Within HSE06 with spin–orbit coupling, hole transport in strontium hexaaluminate (Al12SrO19) is found to have a thermopower S with 1e+18 carriers/cm³ at 600 K of 624 μV K⁻¹, a thermopower S with 1e+19 carriers/cm³ at 600 K of 426 μV K⁻¹, a thermopower S with 1e+20 carriers/cm³ at 600 K of 228 μV K⁻¹ and a thermopower S with 1e+21 carriers/cm³ at 600 K of 48 μV K⁻¹.
Hole transport in TiPb4O6 (Cc, monoclinic) was studied in HSE06 with spin–orbit coupling, where its thermopower S with 1e+21 carriers/cm³ at 600 K equals 136 μV K⁻¹.
Within r2SCAN with spin–orbit coupling, CB electrons in Ca4CN4 (Pnma, orthorhombic) is found to have a thermopower S with 1e+21 carriers/cm³ at 600 K of -37 μV K⁻¹.
Within HSE06 with spin–orbit coupling, CB electrons in Ba5Nb2O11 (C2/c, monoclinic) is found to have a thermopower S with 1e+18 carriers/cm³ at 600 K of -661 μV K⁻¹, a thermopower S with 1e+19 carriers/cm³ at 600 K of -462 μV K⁻¹, a thermopower S with 1e+20 carriers/cm³ at 600 K of -266 μV K⁻¹ and a thermopower S with 1e+21 carriers/cm³ at 600 K of -95 μV K⁻¹.